First-principles data

rhombohedral ordered InTe$_{0.5}$Se$_{0.5}$ (No. 160) was studied in r2SCAN+D3(BJ) (remark: doubtful: it includes the strain energy of another functional's geometry), where its formation energy equals -0.5 eV/atom. Within DFT-PBE, wurtzite SnC (No. 186) is found to have a formation energy of 0.8 eV/atom. Within DFT-PBEsol, SnSi2GeO8 (C2) is found to have a formation energy of -2.1 eV/atom. tetragonal SnRuSr$_{2}$O$_{6}$ (No. 123) was studied in DFT-r2SCAN (remark: doubtful: it includes the strain energy of another functional's geometry), where its formation energy equals -2.3 eV/atom. Within DFT-PBE, rhombohedral ordered In$_{1.5}$Al$_{0.5}$O$_{3}$ (No. 146) is found to have a formation energy of -1.9 eV/atom. Within PET-MAD-S 1.6 (machine-learned potential), hexagonal NbVCN (No. 187) is found to have a formation energy of -0.8 eV/atom. Within r2SCAN+rVV10, hexagonal BiAgNi$_{3}$ (No. 187) (remark: doubtful: it includes the strain energy of another functional's geometry) is found to have a formation energy of 0.4 eV/atom. Within revPBE, rhombohedral AlInAsSb (No. 160) is found to have a formation energy of -0.3 eV/atom.